Computed values

According to LDA, B2 CoSi has a density of states within about 0.4 eV of the Fermi level of 0.691 states/eV per atom, a spin polarisation near the Fermi level of -37.37 % and a largest spin moment on one atom of 0.515 μB.

At the HSE06 level, the (100) surface of BiInO3 (Pna21) (8.9 Å film) shows an ionization potential of 6.7 eV.

At the HSE06 level, the $\mathrm{Al_{Sn}}$ defect in hexagonal Zr-Sn compound Zr$_{5}$Sn$_{3}$ (P6$_{3}$/mcm) (1 out of 12) shows a density of states within about 0.4 eV of the Fermi level of 0.440 states/eV per atom.

At the r²SCAN level, the $\mathrm{O_{N}}$ defect in orthorhombic titanium nitride (Ti$_{4}$N) (Cmmm) (1 out of 6) shows a lattice constant a of 6.924 Å, a lattice constant b of 6.971 Å, a lattice constant c of 3.014 Å, a mean distance from the doped site to its 6 nearest neighbours of 2.088 Å and a change in volume per atom of -0.215 %.

According to r²SCAN, orthorhombic Mg-Y-Pd compound Mg$_{2}$YPd (0 0 1) (Cmcm) (8.2-Å-thick slab) has a calculated band gap of 0.0 eV.

According to r²SCAN+SOC, rhombohedral Sn$_{2}$AsTe (R3m) has a density of states within about 0.4 eV of the Fermi level of 0.430 states/eV per atom.

At the HSE06 level, a film, in (010) orientation, of barium zinc phosphide (BaZnP) (~12 Å thick, indexed on the ordered crystal's axes, outermost Zn replaced by Cd) shows an ionization potential of 3.1 eV.

According to PBEsol+DMFT, CsMnCrF6 (P312) has a largest lasting moment of a d shell in the paramagnet of 4.913 μB and a largest instantaneous moment of a d shell of 4.921 μB.

According to HSE06, rhombohedral Ir-Co-Ni-Ga compound IrCo$_{2}$NiGa$_{4}$ (11-20) (R-3m) (10.3-Å-thick slab) (remark: doubtful: the cells may be in different spin or electronic states, so their differences needn't come from the stated change) has a density of states within about 0.2 eV of the Fermi level of 0.259 states/eV per atom and a spin polarisation near the Fermi level of -5.27 %.

At the SCAN level, the neutral $\mathrm{Va_{Ru}}$ defect in cubic ruthenium germanide (Ru$_{3}$Ge$_{7}$) (Im-3m) (40-atom supercell) shows a density of states within about 0.4 eV of the Fermi level of 0.309 states/eV per atom.

At the HSE06 level, triclinic RbSb$_{2}$Se$_{4}$ (1 1 0) (P-1) (10.6-Å-thick slab) shows a surface energy of 0.1 J/m2.

According to SevenNet-0 (machine-learned potential), the $\mathrm{Si_{Ga}}$ defect in hexagonal V-Ni-Ga compound VNiGa (P-6m2) (1 out of 12) has a substitution energy of -0.8 eV.

At the rev-vdW-DF2 level, tetragonal iron titanium silicide (FeTi$_{2}$Si$_{2}$) (P4/mbm) shows a magnetic moment of 0.3 μB/atom.

According to rMS-RPBEl, rhombohedral zinc selenide (ZnSe) (R3m) has a calculated band gap of 1.7 eV. In experiments on ZnSe (cubic, F-43m), the band gap is 2.67 eV (300 K).

At the SevenNet-0+D3(BJ) (machine-learned potential) level, the neutral $\mathrm{Va_{Hf}}$ defect in tetragonal HfSiC$_{2}$ (P-4m2) (32-atom supercell, referenced to the pure elements) shows a formation energy of 7.4 eV.

At the HSE12 level, a (0001) film of Pt2Cu (about 13 Å thick, with Ni for the outermost Pt) (remark: doubtful) shows a work function of 3.8 eV.